When Lu3H2O3F in P4_2mc (gap: HSE06, wavelength: 589, thickness: 500) is calculated with an independent-particle absorption spectrum (r2SCAN+rVV10, shifted to HSE06's gap), the Abbe number is 40.4.
When CsSb (cesium monoantimonide) in P2_12_12_1 is calculated with r2SCAN+rVV10, the formation energy is -0.6 eV/atom.